DFT results

crystal, space group, case, theory, remark, isotropic hyperfine coupling constant of ¹⁷⁷Hf [MHz], ¹⁷⁷Hf dipolar HFC A_dip (A∥ = A_iso + 2A_dip) [MHz]
polar orthorhombic hafnia, "Pca2_1, no. 29", "Si_Hf-La_Hf pair, charge 0, spin 1/2, about C1 symmetry, nucleus: Hf with 7 O at 2.05 to 2.31 Å, 2.16 Å from the atom with the most spin", r2SCAN on HSE06 geometries, "a lower, rearranged state exists; the electron may be partly the host's own; the isotropic part lacks core polarization", -5.27, 2.11
tetragonal hafnium orthosilicate, "I4_1/amd, no. 141", "Ni_Hf defect, charge -2, spin 1, about C2v symmetry, nucleus: Hf with 8 O at 2.06 to 2.31 Å, 3.43 Å from the atom with the most spin, mean of 2 alike", r2SCAN on HSE06 geometries, hardly checked against measurements for such a metal; the isotropic part lacks core polarization, -1.44, 0.10